When triclinic C14H10As4 [P-1, #2] is calculated with r²SCAN+D4, the hole mass (harmonic mean over directions) is 0.760 m_e. When tetragonal Eu2Zn7Al [P-4m2, #115] (uniaxial strain ∥ [110]: +2%) is calculated with AM05+U, the net magnetic moment is 1.4 μB/atom. We ran mBJ on KCO2H [Cmcm] (+2% biaxial strain in the (100) plane) and found that its calculated band gap is 6.8 eV. When Li2MgSnS4 [I-4] is calculated with HSE06, the calculated band gap is 3.7 eV. We ran mBEEF on tetragonal CaPt2Au4 [I4/mmm, #139] (uniaxial strain ∥ [110]: +2.4%) and found that its density of states within about 0.2 eV of the Fermi level is 0.406 states/eV per atom. When trigonal RhSeBr [P3m1, #156] (lattice parameters set to RhTeBr values) is calculated with LDA, the shear modulus (Hill average) is 10.66 GPa, the Young's modulus (Hill average) is 24.79 GPa, the elastic constant C11 is 88.56 GPa, the elastic constant C12 is 16.10 GPa and the elastic constant C13 is 1.63 GPa. We ran HSE06+D3 on β-acetonitrile (ethanenitrile) [Cmc21, #36] and found that its calculated band gap is 8.2 eV. We ran PBEsol+DMFT on CaV2Se4 [C2/m] and found that its calculated band gap is 0.0 eV.